Within GGA-PBEsol, Ba4Cu4P2SbAs (Imm2) is found to have an average distance from Sb to its 3 nearest neighbors of 2.545 angstrom.